{"compound": "LiCu3", "space_group": "Pmm2", "method": "PET-MAD-S 1.6 (machine-learned potential)", "energy of formation [eV per atom]": -0.02}
{"compound": "ordered Ga₀.₇₅Al₀.₂₅P", "space_group": "No. 156", "method": "r²SCAN", "density [g/cm³]": 3.674, "mean distance to the nearest neighbour [Å]": 2.361, "lattice constant a [Å]": 3.849, "lattice constant c [Å]": 12.68, "mean distance from the P site to its 4 nearest neighbours [Å]": 2.364}
{"compound": "Al₂RhRu₃Ti₂", "space_group": "No. 119", "method": "PET-MAD-S 1.6 (machine-learned potential)", "remark": "without LO-TO splitting", "top optical phonon [cm⁻¹]": 366}
{"compound": "SrCuSi", "space_group": "I41md", "method": "GGA-PBEsol", "energy of formation [eV per atom]": -0.33}
{"compound": "In₃Al₃Ni₂Co₄", "space_group": "No. 139", "method": "BEEF-vdW", "net moment [μB per atom]": 0.18}
{"compound": "Th₃Te₃H₃IBr₂", "space_group": "No. 8", "method": "rVV10", "energy of formation [eV per atom]": -1.28}
{"compound": "AgCaSi₃", "space_group": "No. 107", "method": "SevenNet-0 (machine-learned potential)", "remark": "doubtful: it relaxed to a cell whose proportions differ from the given one's by over 8%", "energy of formation [eV per atom]": -0.15}
{"compound": "GaCo₇", "space_group": "No. 225", "method": "GGA-PBEsol", "density of states within about 0.2 eV of the Fermi level [states/eV per atom]": 1.440, "spin polarisation near the Fermi level [%]": -68.95, "shear modulus (Hill average) [GPa]": 84.99, "Young's modulus (Hill average) [GPa]": 226.2, "elastic constant C11 [GPa]": 285.4, "elastic constant C12 [GPa]": 190.6}
{"compound": "InGa3P2Sb2", "space_group": "Amm2", "method": "TASK", "mean electron mass [electron masses]": 0.08}
{"compound": "Zr2Si", "space_group": "I4/mcm", "method": "PET-OMAD-S (machine-learned potential)", "shear modulus (Hill average) [GPa]": 72.94, "Young's modulus (Hill average) [GPa]": 180.2, "elastic constant C11 [GPa]": 203.6, "elastic constant C12 [GPa]": 60.28, "elastic constant C13 [GPa]": 79.80, "elastic constant C33 [GPa]": 172.8}
{"compound": "Ga₂Sr₃As₄", "space_group": "No. 15", "method": "r²SCAN+D3(BJ)", "volume [Å³ per atom]": 26.6}
{"compound": "Sr4Ag", "space_group": "Pm-3m", "method": "WC", "lowest optical phonon at the zone centre (negative if imaginary) [cm⁻¹]": 42.15}